compound & symmetry & theory & optical absorption per unit volume of a small spherical particle in water between 400 and 700 nm [μm²/μm³] & optical absorption per unit volume of a small spherical particle in water between 700 and 1350 nm [μm²/μm³] \\
\hline
Cu3Au-type InLa₃ & - & r2SCAN & 18 & 3.9 \\
monoclinic CuSbSe₂ (copper antimony diselenide) & Pm & r2SCAN+rVV10 & 12 & 3.6 \\